Nd(HCO₂)₃ in R3m, no. 160; DFT-r2SCAN (remark: 4f levels left out); ∂Eg/∂p -14.3 meV/GPa; computed slope of Eg versus the natural logarithm of volume 1.19 eV; computed direct-gap volume deformation potential aV 1.11 eV; inverse volume compressibility 83.4 GPa
YInGa2S6 in C2/c; DFT-r2SCAN; ∂Eg/∂p 73.2 meV/GPa; computed slope of Eg versus the natural logarithm of volume -4.94 eV; computed direct-gap volume deformation potential aV -4.58 eV; inverse volume compressibility 67.5 GPa
CdSiSb2 in I-42d; r2SCAN+rVV10; ∂Eg/∂p 119 meV/GPa; computed slope of Eg versus the natural logarithm of volume -6.36 eV; computed direct-gap volume deformation potential aV -6.36 eV; inverse volume compressibility 53.6 GPa
La₄TiO₄Se₄ in C2/m, no. 12; DFT-r2SCAN; ∂Eg/∂p 1.5 meV/GPa; computed slope of Eg versus the natural logarithm of volume -0.10 eV; computed direct-gap volume deformation potential aV -0.17 eV; inverse volume compressibility 68.2 GPa
BaTe3S6 in Cmc21; r2SCAN+rVV10; ∂Eg/∂p -69.5 meV/GPa; computed slope of Eg versus the natural logarithm of volume 1.60 eV; computed direct-gap volume deformation potential aV 1.16 eV; inverse volume compressibility 23.0 GPa
ordered W₀.₇₅Mo₀.₂₅Te₁.₅Se₀.₅ in P-6m2, no. 187; r2SCAN+rVV10; ∂Eg/∂p 33.6 meV/GPa; computed slope of Eg versus the natural logarithm of volume -1.18 eV; computed direct-gap volume deformation potential aV -1.18 eV; inverse volume compressibility 35.2 GPa
Zn₃In₂Se₆ in R3, no. 146; r2SCAN+rVV10; ∂Eg/∂p 33.6 meV/GPa; computed slope of Eg versus the natural logarithm of volume -1.56 eV; computed direct-gap volume deformation potential aV -1.56 eV; inverse volume compressibility 46.4 GPa
MgTiF₆ in R-3, no. 148; DFT-r2SCAN; ∂Eg/∂p 167 meV/GPa; computed slope of Eg versus the natural logarithm of volume -2.18 eV; computed direct-gap volume deformation potential aV -2.34 eV; inverse volume compressibility 13.0 GPa
C₂H₁₂BI₃N₂ in P2₁/m, no. 11; r2SCAN+rVV10; ∂Eg/∂p -138 meV/GPa; computed slope of Eg versus the natural logarithm of volume 1.46 eV; computed direct-gap volume deformation potential aV 1.46 eV; inverse volume compressibility 10.5 GPa
C₁₀H₁₄N₂O₂S in P-1, no. 2; r2SCAN+rVV10; ∂Eg/∂p -191 meV/GPa; computed slope of Eg versus the natural logarithm of volume 2.09 eV; computed direct-gap volume deformation potential aV 2.09 eV; inverse volume compressibility 10.9 GPa
Ba₂SrO₃ in Immm, no. 71; DFT-r2SCAN; ∂Eg/∂p -34.5 meV/GPa; computed slope of Eg versus the natural logarithm of volume 2.75 eV; computed direct-gap volume deformation potential aV 2.75 eV; inverse volume compressibility 79.6 GPa
MgCoP2O7 in P-1; r2SCAN+U; ∂Eg/∂p 7.3 meV/GPa; computed slope of Eg versus the natural logarithm of volume -0.82 eV; computed direct-gap volume deformation potential aV -0.78 eV; logarithmic volume derivative of the magnetic moment 0.01; inverse volume compressibility 112 GPa
trigonal Fe₃B₇O₁₃F boracite; r2SCAN+U; ∂Eg/∂p -4.5 meV/GPa; computed slope of Eg versus the natural logarithm of volume 0.65 eV; computed direct-gap volume deformation potential aV 0.65 eV; logarithmic volume derivative of the magnetic moment 0.02; inverse volume compressibility 147 GPa
C₃₀H₃₄ in P-1, no. 2; r2SCAN+rVV10; ∂Eg/∂p -215 meV/GPa; computed slope of Eg versus the natural logarithm of volume 1.99 eV; computed direct-gap volume deformation potential aV 1.99 eV; inverse volume compressibility 9.2 GPa
LaIn₃Se₆ in P2₁/m, no. 11; r2SCAN+rVV10; ∂Eg/∂p 70.1 meV/GPa; computed slope of Eg versus the natural logarithm of volume -4.14 eV; computed direct-gap volume deformation potential aV -4.02 eV; inverse volume compressibility 59.0 GPa
ScTi₂VO₆ in P1, no. 1; r2SCAN+U; ∂Eg/∂p -16.8 meV/GPa; computed slope of Eg versus the natural logarithm of volume 3.19 eV; computed direct-gap volume deformation potential aV 2.18 eV; logarithmic volume derivative of the magnetic moment 0.37; inverse volume compressibility 190 GPa
WO(PO₄) in C2/c, no. 15; r2SCAN+U; ∂Eg/∂p 13.7 meV/GPa; computed slope of Eg versus the natural logarithm of volume -0.67 eV; logarithmic volume derivative of the magnetic moment -0.03; inverse volume compressibility 48.9 GPa
GeB₂O₃F₂ in P31m, no. 157; r2SCAN+rVV10; ∂Eg/∂p 29.7 meV/GPa; computed slope of Eg versus the natural logarithm of volume -1.68 eV; computed direct-gap volume deformation potential aV -1.87 eV; inverse volume compressibility 56.4 GPa
C₄H₁₂Cl₄N₂Pt in Cmce, no. 64; r2SCAN+rVV10; ∂Eg/∂p -33.7 meV/GPa; computed slope of Eg versus the natural logarithm of volume 0.63 eV; computed direct-gap volume deformation potential aV 0.57 eV; inverse volume compressibility 18.7 GPa
CaP in P-6m2; DFT-r2SCAN; ∂Eg/∂p 4.2 meV/GPa; computed slope of Eg versus the natural logarithm of volume -0.22 eV; computed direct-gap volume deformation potential aV -2.24 eV; inverse volume compressibility 52.8 GPa
BaSrTe2 in R-3m; r2SCAN+rVV10; ∂Eg/∂p -64.9 meV/GPa; computed slope of Eg versus the natural logarithm of volume 2.23 eV; computed direct-gap volume deformation potential aV 1.92 eV; inverse volume compressibility 34.4 GPa
beta-RuP₄; DFT-r2SCAN; ∂Eg/∂p 4.8 meV/GPa; computed slope of Eg versus the natural logarithm of volume -0.76 eV; computed direct-gap volume deformation potential aV -0.72 eV; inverse volume compressibility 157 GPa
C₄H₄CuN₄O₆ in Pmna, no. 53; r2SCAN+rVV10; ∂Eg/∂p 6.7 meV/GPa; computed slope of Eg versus the natural logarithm of volume -0.18 eV; computed direct-gap volume deformation potential aV -0.28 eV; logarithmic volume derivative of the magnetic moment 0.10; inverse volume compressibility 26.8 GPa
AgZn₃GaS₅ in P1, no. 1; DFT-r2SCAN; ∂Eg/∂p 57.2 meV/GPa; computed slope of Eg versus the natural logarithm of volume -4.23 eV; computed direct-gap volume deformation potential aV -4.23 eV; inverse volume compressibility 73.8 GPa